DFT results

PBEsol on HSE06 geometries run on wurtzite AlN (P63mc, no. 186), (Hf_Al + Mg_Al) complex, charge -1, spin 1/2, about Cs symmetry, nucleus: Al with 4 N at 1.87 to 1.91 Å, 3.25 Å from the atom with the most spin (remark: the isotropic part lacks core polarization) finished: isotropic hyperfine parameter a for ²⁷Al = 47.5 MHz, ²⁷Al anisotropic hyperfine constant b (A∥ = a + 2b) = 1.50 MHz
HSE06 run on alpha-Al2O3 (R-3c, no. 167), Rh_i defect, charge +2, spin 1/2, about Ci symmetry, nucleus: Al with 6 O at 1.82 to 1.99 Å, 3.73 Å from the atom with the most spin, mean of 2 alike (remark: the isotropic part lacks core polarization) finished: isotropic hyperfine parameter a for ²⁷Al = 6.95 MHz, ²⁷Al anisotropic hyperfine constant b (A∥ = a + 2b) = 1.11 MHz